am-InGaZnO4, O atom (bonded to 2 In and 1 Ga; 2.86 Å from the defect) at an O vacancy with one H 4.1 Å away (charge -1; as H on metal; the missing O was bonded to 2 Ga and 1 Zn; the metals nearest to the vacant site are In at 2.0 Å, In at 2.1 Å, In at 2.4 Å, Ga at 2.8 Å and Ga at 3.5 Å) / LAK on r2SCAN geometries (remark: such values missed their lab check; a learned potential made the glass; it may ionize in a larger cell; metals trap two of the electrons, and in HSE06 such forms are almost never as stable as charge +1) / quadrupole coupling C_Q of ¹⁷O -4.40 MHz